{"compound": "rutile SnO2", "space_group": "P42/mnm", "system": "S on O's site, charge +1, spin 1/2, about C2v symmetry, nucleus: Sn with 6 O at 2.03 to 2.07 Å, 4.84 Å from the atom with the most spin", "method": "r2SCAN on HSE06 geometries", "remark": "this charge is never the stable one", "∫(ρ↑ − ρ↓) dV over the atom's Voronoi cell [electrons]": -0.001}
{"compound": "aqueous hydrolysis of the B-N bond in the boron nitride cluster model B(NH2)2-NHB(NH2)2", "system": "extra explicit H2O: 3, medium: pure water, mechanism: associative", "method": "ωB97M-V/SMD//B3LYP-D4", "remark": "this method missed its lab check", "electronic energy of the entrance-channel complex relative to the separated-reactant asymptote [kJ/mol]": -46.3, "electronic energy of transition state 1 (boron–oxygen bond formation) referenced to the infinitely separated reactants [kJ/mol]": 41.8, "electronic energy ΔE of the first intermediate (an adduct) with the separated reactants as zero [kJ/mol]": -43.8, "relative electronic energy of TS2 (H transfer, separated reactants as zero) [kJ/mol]": -10.7, "electronic energy of the second reaction intermediate (adduct) measured from the reactants at infinite separation [kJ/mol]": -19.3, "electronic energy of the hydrogen-transfer transition state (TS3) referenced to the infinitely separated reactants [kJ/mol]": -4.6}
{"compound": "amorphous mixed oxide of indium, gallium and zinc in the atomic proportions 3:1:1", "system": "In atom (neighbours O at 2.16, 2.22, 2.29, 2.30 and 2.36 Å; H at 1.80 Å; nearest metal In at 3.29 Å; 1.8 Å from the defect) at interstitial H (charge -1; as H on metal; nearest metals In at 1.8 Å, In at 2.2 Å, In at 2.8 Å, Ga at 3.6 Å and In at 3.6 Å)", "method": "HSE06 ΔSCF on r2SCAN geometries", "remark": "not checked against measurements; a learned potential made the glass; the structure isn't a minimum in HSE06; usually not the lowest form at this charge; includes a lasting rearrangement of the glass; without the cell's charged background, about 0.2 eV higher per unit of positive charge", "In 3d chemical shift in binding energy, referenced to the average of all In sites in the defect-free film [eV]": -0.02}
{"compound": "Si0.5Ge0.5(100)-(2×1):H (one H per dimer atom)", "system": "etch step H(g) → H (on the site's neighbour Si), with none of the surface's bonds parted (the first reaction of H• near the Ge-Si back bond of (*Ge)(*Si)GeH2; once the site has reacted with 1 H2), near the site: one Si that starts bonded to Si at 2.35, Si at 2.37, Si at 2.38 and Ge at 2.39 Å, 1.22 nm² cell", "method": "r2SCAN+rVV10", "remark": "one random arrangement of the alloy", "change in zero-point energy from the separated reactants to the product [eV]": 0.14}
{"compound": "Se on Si's site near the interface of pseudomorphic Si0.75Ge0.25 on Si(001)", "system": "depth 2.0 Å in Si (interface 1), site coordinated by 4 Si", "method": "HSE06 hybrid DFT", "remark": "one site in one model", "spin-only total magnetic moment of the supercell, charge state +1 [Bohr magnetons]": 1, "minimum bond length at the Se atom (Se–Si bond), charge state +1 [Å]": 2.508, "IAO-based partial atomic charge on Se at total charge +1 [e]": 0.00, "maximum Hirshfeld spin moment on a single atom (Si), charge state +1 [Bohr magnetons]": 0.13}
{"compound": "Zn segregated to the coincidence interface between Cu(111) and C-terminated 3C-SiC(-1-1-1)", "system": "Γ = 1/0.72 atoms/nm², 13:9 interface supercell, twisted by 13.9°, SiC lattice strained -1.4% and -1.4%", "method": "RPBE", "remark": "not checked against measurements; an idealized interface, with no sites tried inside the SiC", "segregation energy at the preferred site with respect to the substitutional position in bulk Cu (negative = exothermic) [eV]": -0.07}
{"compound": "one-layer-thick 2D MoS2", "system": "one impact of a neutral 25 eV F atom, 0° incidence, targeted 0.1 Å from the highest Mo, straight-line path 1.77 Å from one top-layer S atom and 1.80 Å from another, 0 K slab, z positive into the surface from the host's highest atom", "method": "r2SCAN molecular dynamics", "remark": "one trajectory, not a mean", "substrate kinetic energy E_k at 108.8 fs [eV]": 7.62, "substrate kinetic energy E_k at 653.6 fs [eV]": 5.98}
{"compound": "F on O's site in amorphous In-Ga-Zn oxide (In:Ga:Zn = 2:3:1)", "system": "at an O site originally bonded to Ga at 1.86 Å, Zn at 2.05 Å, In at 2.10 Å, In at 2.30 Å, Fermi level at the conduction band minimum, against ½F2 and ½O2", "method": "HSE06 hybrid DFT", "remark": "a learned potential made the glass; not checked against measurements; one site in one model", "defect formation energy E^f[X^q] for q = +1 [eV]": -0.89}